First-principles data

Calculations on Ba2SrCaS4 [Cmmm] with DFT-PBEsol yield a B0 of 51 GPa.
Calculations on TaRhPtZn [I-4m2] with DFT-PBEsol yield a B0 of 246 GPa.
Calculations on MgPt2Ga [I4/mmm] with DFT-PBEsol yield a B0 of 172 GPa.
Calculations on Lu2Ti2O7 [C2/m] with SevenNet-0+D3(BJ) (machine-learned potential) yield a B0 of 128 GPa.
With DFT-PBEsol, we obtain for Ti3Cu [P4/mmm] a B0 of 128 GPa.
With PET-OMat-S (machine-learned potential), we obtain for WMoTaC3 [P-6] a B0 of 329 GPa.
Calculations on ScPdAg4 [F-43m] with MACE-MPA-0 (machine-learned potential) yield a B0 of 94 GPa.
Calculations on BeMgSn2Sb4 [I-42m] with DFT-PBEsol yield a B0 of 46 GPa.
Calculations on rock-salt YSb with DFT-r2SCAN yield a B0 of 64 GPa. As measured, YSb (Fm-3m) has a bulk modulus of 58 GPa.
With DFT-PBEsol, we obtain for LiAgPbSnS2Se2 [P1] a B0 of 32 GPa.
With PET-OMat-S (machine-learned potential), we obtain for Cd6Te5S [I222] a B0 of 42 GPa.
With DFT-HSE06, we obtain for LaRu [P63/mmc] a B0 of 92 GPa.
Calculations on SnGeSe4 [C2/m] with rVV10 yield a B0 of 37 GPa.
Calculations on KLiCdSe2 [I-4m2] with DFT-PBEsol yield a B0 of 25 GPa.
Calculations on Ga3AlSb3N [Pmm2] with DFT-PBEsol yield a B0 of 62 GPa.
Calculations on Cs2PtP2 [Cmcm] with DFT (LDA) yield a B0 of 27 GPa.
With DFT (LDA), we obtain for Pb3Sn3S4Se2 [P3m1] a B0 of 61 GPa.
With PET-MAD-S 1.6 (machine-learned potential), we obtain for Na2ZrF6 [P-62m] a B0 of 70 GPa.
With PET-OMat-S (machine-learned potential), we obtain for Hf2TaWC4 [I4/mmm] a B0 of 282 GPa.
With DFT-PBEsol, we obtain for Rb2Cd2F4BrCl [I4mm] a B0 of 31 GPa.
With DFT-PBEsol, we obtain for LiRuF6 [P312] a B0 of 27 GPa.
With MACE-MPA-0+D3(BJ) (machine-learned potential), we obtain for Zn2Cd3HgO6 [P1] a B0 of 107 GPa.
Calculations on AgCu7 [P4/mmm] with SevenNet-l3i5 (machine-learned potential) yield a B0 of 136 GPa.
Calculations on Ga2TeSSe [Cc] with PET-OMat-S (machine-learned potential) yield a B0 of 23 GPa.